{"formula": "wurtzite BeO", "sg": "P63mc", "case": "La on Be's site, charge +1, no free-carrier scattering, averaged over directions", "xc": "PBEsol (partly with r2SCAN force constants) + T-matrix and Boltzmann transport", "remark": "the same calculation in r2SCAN missed its lab check on dopants that give free carriers; the defect's scattering is probably a little low", "κ_ph (T = 300 K, n_def = 1 × 10¹⁷ cm⁻³) [W/mK]": 369, "κ_lat(300 K) at a defect concentration of 1×10¹⁸ cm⁻³ [W/mK]": 354, "lattice thermal conductivity at room temperature for a defect concentration of 1 × 10¹⁹ cm⁻³ [W/mK]": 287, "lattice thermal conductivity at room temperature for a defect concentration of 1 × 10²⁰ cm⁻³ [W/mK]": 120, "300 K lattice thermal conductivity at a defect density of 1E21 cm-3 [W/mK]": 24.4}
{"formula": "molybdenum", "sg": "#229", "case": "(100) cleavage through a layer of substitutional Ta on Mo sites, Ta in the uncleaved crystal, Ta areal density 2.52 nm⁻², i.e. 1 per 4 primitive 2D cells, uncharged cell, interlayer spacing 1.58 Å at the cut", "xc": "r2SCAN meta-GGA", "remark": "may be of another magnetic state; r2SCAN probably overstates the clean faces' magnetism", "Ta Bader charge [e]": 0.58, "d_min(Ta-Mo) [angstrom]": 2.749, "elongation along the sheet normal [angstrom]": 0.03}